## ordered In0.6Al0.4Sb (C2)
r2SCAN meta-GGA results
hole effective mass (harmonic mean over directions): 0.113 m₀

## InGaZnO4 (R3m)
DFT (PBEsol) results
remark: doubtful
hole effective mass (harmonic mean over directions): 1.048 m₀

## cubic perovskite PbTiO3
DFT (PBEsol) results
hole effective mass (harmonic mean over directions): 0.416 m₀

## AlGaMgO4 (R3m)
vdW-DF-C09 results
hole effective mass (harmonic mean over directions): 0.977 m₀

## ordered IrCl0.5Br2.5 (Amm2)
r2SCAN meta-GGA results
hole effective mass (harmonic mean over directions): 2.775 m₀

## La2BiAlO6 (P-6m2)
AM05 results
hole effective mass (harmonic mean over directions): 1.061 m₀

## ordered MoS1.5Te0.5 (Imm2)
PBE+D3(BJ) results
hole effective mass (harmonic mean over directions): 0.826 m₀

## In4Se3S (P3m1)
PBE+D3(BJ) results
hole effective mass (harmonic mean over directions): 0.168 m₀
Hill shear modulus: 13.11 GPa
E_Hill: 33.72 GPa
c11: 64.36 GPa
c12: 21.43 GPa